Computed values

* SiO2 (amorphous, surface OH: 4.1 nm⁻²), band of the antisymmetric Si-C stretch of CH3 bonded to Si (mixed with the rock of CH3 bonded to Si; skeletal bend at Si bonded to two C, N and O; one mode per cell) at the reacting site after the step O-H* + SiMe3(NC4H8) → O-SiMe2(NC4H8)* + CH4, 1.5 nm² supercell: r²SCAN+rVV10 (remark: one small patch, and a learned potential made the glass; the product may have lower forms) avg. bond length (stretching bonds) 1.851 Å, Cartesian force constant of the bonded pair projected onto the bond axis 15.8 eV/Å², proportion of the band due to the named motion 48 %